Calculated properties

V4Ni2O9 (space group Cc) by r2SCAN+U+rVV10 => ρ_calc 5.26 g/cm³, ΔE vs. competing phases 25 meV atom⁻¹
SrLaFeO4 (space group I4mm) by r2SCAN+U => E_form -2.9 eV per atom
Sb4Te3 (space group R-3m) by r2SCAN with spin-orbit coupling => E_inv (r2SCAN, negative for inverted bands) -1.05 eV
Ag2S3 (space group C2/c) by DFT-HSE06 => E_form 0.0 eV per atom
Fe6Si2B (space group P-62m), (11-21) surface by DFT-r2SCAN => surface formation energy 2.2 J/m2
(001) AlMo5V6 surface (space group Immm) by DFT-r2SCAN => surface formation energy 2.6 J/m2
CrHfF6 (space group I4/mmm) by spin-polarised G₀W₀@HSE06 (with r2SCAN+U's spin-orbit coupling added) => splitting between majority- and minority-spin CBMs (HSE06-based G0W0, SOC included) 0.00 eV, HSE06+G0W0 band gap with spin-orbit coupling 6.42 eV, onset of unoccupied d states measured from E_C (G0W0+SOC, HSE06 starting point) 0.45 eV
Mo2Eu2O7 pyrochlore by DFT-r2SCAN => shear elastic modulus 82.1 GPa, Young's modulus (Y) 212 GPa
Lu6Ni2Sn (space group Immm), (011) surface, no spin by DFT-PBEsol => E_vac − E_F 3.4 eV
AsPO5 (space group P212121) by DFT-HSE06 => computed VBM–CBM gap 4.5 eV
AlInCu2Se2S2 (space group P1) by DFT-r2SCAN => ρ_calc 4.78 g/cm³, ΔE vs. competing phases 42 meV atom⁻¹, atomisation energy per atom 3.82 eV per atom
Ta2LaNaO7 (space group I-4m2) by DFT-r2SCAN => incompressibility 92 GPa